DFT results

Q: What does r2SCAN give for RuPtGa2 (Fm-3m)?
A: The electrical resistivity at 300 K is 14.4 μΩ-cm.

Task: estimate the OFR2 result for Mo6B3C (#38) (-1.5% isotropic strain within the (001) plane).
Answer: density of electronic states g(E) within roughly 0.2 eV on either side of the Fermi level 0.523 states/eV per atom, strain-induced change in total energy 6.766 meV atom⁻¹ and ⟨σ∥⟩ (tension positive) -6.390 GPa

Task: estimate the r2SCAN result for AlCdB4 (#71).
Answer: atomic volume 9.8 Å³/atom

Task: estimate the PBEsol result for RbCsMgBr2Cl2 (I4mm).
Answer: enthalpy of formation -1.93 eV atom⁻¹